Calculated properties

* Ga3Al3Sb2P4 (space group Cm): PBE (remark: doubtful: it includes the strain energy of another functional's geometry) mixing energy relative to GaAlP$_2$ and GaAlSb$_2$ in the Cm structure 32.01 meV atom⁻¹
* MnP-type NiSi, substitutional Sb on the Si site, 1 out of 16: PBEsol a-axis lattice constant 5.146 Å, lattice constant b 3.392 Å, cell parameter along the c axis 5.554 Å, average distance from the dopant site to its 8 nearest neighbors 2.548 Å, per-atom volume change ΔV/V$_0$ 2.735 %
* Co5 Fe3 Pt2 (space group P4/mmm), substitutional Ga on the Fe site (site 1 of 2), Ga doping level: 16.7%: r2SCAN average DOS within approximately ±0.4 eV of the Fermi level 0.564 states/eV per atom, spin polarization P close to the Fermi level -50.93 %, total spin magnetic moment of the cell 34.23 Bohr magnetons, max. atomic spin moment m$_s$ 3.043 Bohr magnetons
* C1 In2 S1(11$\bar{2}$0) slab (space group P3m1), thickness t = 7.6 Å: PET-MAD-S 1.6 (machine-learned potential) E$_{surf}$ 0.85 J m⁻²
* Ba1 Pt1 Si3(100) slab (space group I4mm), thickness t = 4.4 Å: LDA (remark: doubtful: it includes the strain energy of another functional's geometry) E$_{surf}$ 1.17 J m⁻²
* Mo2 N5 Nb2 Ti1 (space group P3m1): PBE average DOS within approximately ±0.4 eV of the Fermi level 0.394 states/eV per atom
* Al3GaPSb3 (space group Amm2): PET-OMAD-S (machine-learned potential) average volume per atom 26.7 Å3/atom
* fcc Au(111) slab, thickness t = 14.5 Å: PBE nearest-neighbor distance averaged over all atoms 2.950 Å, film thickness (nucleus to nucleus) 12.11 Å, minimum atomic pair distance r$_{min}$ 2.949 Å